DFT results

## strained H:Si(001)-2×1 (ε<sub>∥</sub> = −3.0%), neutral N atom on Si's site, simulation cell of area 2.22 nm²
r2SCAN+rVV10 results
remark: includes a rearrangement of the surface; the dopant has lost some of that site's bonds
Hirshfeld charge of the N atom (in the second atomic layer): -0.32 e